DFT results

r2SCAN+U predicts that Br6 Na2 Pu1 (space group Pnnm, orthorhombic) has a mean Na Bader volume of 9.9 Å³, a mean Pu Bader volume of 19.3 Å³ and a mean Br Bader volume of 42.8 Å³.
DFT-r2SCAN predicts that Mo3 Na1 Se3 (space group P6_3/m, hexagonal) has a Mo 4d orbital occupancy per atom of 5.2, a centroid of the occupied Mo 4d PDOS (EF = 0) of -3.32 eV, a Se 4p orbital occupancy per atom of 4.6 and a centroid of the occupied Se 4p PDOS (EF = 0) of -4.12 eV.
DFT-r2SCAN gives TiPd8Sn2 (space group C2/m) an unscreened intraband plasma energy of 3.17 eV, a lowest of the three principal unscreened plasma energies of 2.75 eV, a plasmonic quality factor −ε1/ε2 at 633 nm of 0.23, a solar absorptivity of the opaque material of 37 %, a luminous transmittance of a 10 nm thick film of 17 % and an energy width ΔE of the hyperbolic window of 0.00 eV.
DFT-r2SCAN predicts that Br1 La2 N1 O1 (space group C2/m, monoclinic) has a nearest-neighbour La–N distance of 2.19 angstrom, a nearest-neighbour La–O distance of 2.35 angstrom and a nearest-neighbour La–Br distance of 3.38 angstrom.